{"compound": "In3Al2AsSb4", "space_group": "C2, #5", "system": "neutral native Al interstitial (Al_i), 30-site supercell", "method": "HSE06", "theoretical widest DOS gap near the Fermi level EF [eV]": 0.721, "theoretical energy gap between occupied and unoccupied states [eV]": 0.000}
{"compound": "In2Al5GaTeSe3S4", "space_group": "Cm, #8", "method": "r²SCAN+D4", "remark": "doubtful: it includes the strain energy of another functional's geometry", "ΔH_mix relative to In2Al5GaTe4S4 (Cm) and In2Al5GaSe4S4 (Cm) [meV atom⁻¹]": 0.201}
{"compound": "TiAgZnIn", "space_group": "P4mm", "system": "(110) surface, 8.4 Å film", "method": "HSE06", "density of electronic states g(E) within roughly 0.2 eV on either side of the Fermi level [states/eV per atom]": 0.450}
{"compound": "Sr3Mg2Au4Ga2", "space_group": "P-3m1", "system": "neutral Sr vacancy (12-fold site), 33-atom cell", "method": "r²SCAN", "mean outward displacement of first-shell atoms from the defect site [Å]": -0.047, "largest atomic shift in the host crystal [Å]": 0.129}